First-principles data

* Bi3NbO7 (space group C2221, No. 20), +2.4% biaxial strain parallel to (010): PBEsol reciprocal of the direction-averaged inverse hole effective mass 1.952 mₑ, E(ε) − E(0) 10.24 meV/atom, direction-averaged in-plane stress σip (positive for tension) 4.791 GPa
* Rb2TlCl5 (space group I4mm, No. 107): HSE06 theoretical density 3.208 g/cc, mean distance to the closest neighbouring atom 2.759 angstrom, lattice parameter a 7.778 angstrom, lattice constant c 9.455 angstrom, average nearest-neighbor distance at the 10-coordinate Rb site 3.692 angstrom
* anti-K2NiF4-type Ca4Bi2O, sheared by +3.6% between the [001] and [100] axes: HSE06 calculated electronic band gap 1.4 eV
* CuAu-type copper indium sulfide, uniaxially strained by -1% along [110]: HSE06 mean transverse strain ε_trans 0.384 %
* Zr2HfSn2Se10 (space group P3m1, No. 156): v2-sregTM reciprocal of the direction-averaged inverse hole effective mass 0.311 mₑ
* Mg2RhIn (space group Cmcm, No. 63), sheared by +2.4% between the [001] and [010] axes: LDA average DOS within approximately ±0.2 eV of the Fermi level 0.438 states/eV per atom
* PbGe2SSe2 (space group P3m1, No. 156): PET-MAD-S 1.6 (machine-learned potential) bulk modulus 36 GPa
* Rb2MgCaF6 (space group Fm-3m, No. 225): PET-MAD-S 1.6 (machine-learned potential) polycrystalline longitudinal elastic wave velocity vl 5.367 km/s, polycrystalline shear wave velocity 2.999 km/s, θD from the mean sound velocity 400.6 K
* Fr2NaLiTe2 (space group P-4m2, No. 115): HSE06 mean atomic volume 39 Å3/atom
* W2MnPtNi2 (space group P4mm, No. 99), +0.8% biaxial strain parallel to (100): PET-OMat-S (machine-learned potential) mean atomic volume 14 Å3/atom
* ZrPd6Ga (space group Amm2): HSE06 (remark: doubtful: it includes the strain energy of another functional's geometry) ΔE vs. P4/mmm order 17.24 meV/atom
* Au3Pd (space group I4/mmm, No. 139), in the Au3Cu lattice: SevenNet-0 (machine-learned potential) bulk modulus 187 GPa
* Hf2VGe2 (space group P4/mbm, No. 127): r2SCAN theoretical density 10.71 g/cc, mean distance to the closest neighbouring atom 2.594 angstrom, lattice parameter a 6.714 angstrom, lattice constant c 3.808 angstrom, average nearest-neighbor distance at the 4-coordinate V site 2.620 angstrom
* Ta2Ag9Ni (space group P4/mmm): LDA average DOS within approximately ±0.4 eV of the Fermi level 1.205 states/eV per atom
* Tl2CuCl2Br2 (space group I4/mmm, No. 139), -1% biaxial strain parallel to (110): PBEsol mean atomic volume 26 Å3/atom
* InAl4NAs4 (space group Imm2, No. 44): r2SCAN me* 0.13 mₑ